First-principles data

* uncovered W(110) vs. NH$_{2}$/NH-terminated amorphous Si$_{3}$N$_{4}$ (4.3 and 4.3 per nm² respectively), initial uptake of MoCl5 after the inhibitor benzaldehyde (100 Pa; a full layer wherever it stays), precursor at 10 Pa: transition-state theory on optB88-vdW//r²SCAN+rVV10 (no better than guessing on published processes) (remark: r2SCAN+rVV10 missed its lab check on sticking probabilities; first steps on ideal surfaces, not a film's selectivity; one patch of a glass that a learned potential made; the slab has a lower form; this approach missed its lab check on selectivity; uptake on Si3N4 may be too high; uptake on W(110) may be too high) log10 uptake rate on W(110) minus log10 uptake rate on Si$_{3}$N$_{4}$ at 250 °C -0.2